DFT results

| compound | symmetry | case | functional | remark | formation energy [eV per atom] |
|---|---|---|---|---|---|
| C1 Hf2 Sb1 | P63/mmc | - | HSE | doubtful: it includes the strain energy of another functional's geometry | -0.85 |
| Mg3 Ru2 Y4 | P2/m | - | r²SCAN | - | -0.22 |
| Ba2 Br3 Cl4 Cs4 I1 | Amm2 | - | r²SCAN | - | -2.37 |
| Ge1 Mg2 O8 Sn2 | C2 | - | MACE-MPA-0+D3(BJ) (machine-learned potential) | - | -2.18 |
| Cu1 S1 Te1 Y1 | P21/c | - | DFT-LDA | doubtful: it includes the strain energy of another functional's geometry | -1.26 |
| As2 In5 P1 Sb2 | Imm2 | - | DFT-LDA | - | -0.15 |
| Ti3Nb2MoSi2 | C2 | - | GGA-PBEsol | - | -0.49 |
| Ti4Fe | I4/m | - | DFT-LDA | doubtful: it includes the strain energy of another functional's geometry | -0.14 |
| Rh3Ni4 | I4/mmm | - | SevenNet-l3i5 (machine-learned potential) | - | 0.04 |
| HfZrTi2S8 | C2/m | sheet, 1 layer | r2SCAN+D3(BJ) | - | -1.63 |
| Mg2 Pb1 Se2 Te1 | Cmc21 | - | SevenNet-0 (machine-learned potential) | - | -0.91 |
| As2 Cu3 La3 Mg3 P4 | Cm | - | HSE | - | -1.06 |